Calculated properties

| formula | space group | case | theory | result |
|---|---|---|---|---|
| Co8Ir | I4/mmm | - | PBEsol | current-weighted MFP at 300 K 15 nm; conductivity spin polarization (σ_maj − σ_min)/(σ_maj + σ_min) 71 % |
| monoclinic Zn3Ta2O8 | C2/c | free carriers (electrons) | HSE06 + SOC | peak relaxation-time-normalized power factor at 300 K 5.5 ×10¹⁰ W/(m K² s); peak relaxation-time-normalized power factor at 600 K 14 ×10¹⁰ W/(m K² s); peak relaxation-time-normalized power factor at 900 K 20 ×10¹⁰ W/(m K² s) |
| CdI2-type magnesium iodide | P-3m1 | free carriers (electrons) | HSE06 + SOC | peak relaxation-time-normalized power factor at 300 K 21 ×10¹⁰ W/(m K² s); peak relaxation-time-normalized power factor at 600 K 49 ×10¹⁰ W/(m K² s); peak relaxation-time-normalized power factor at 900 K 76 ×10¹⁰ W/(m K² s) |
| LaNi2P2 | I4/mmm | - | r2SCAN | high-energy cut-off of the phonon spectrum 42 meV |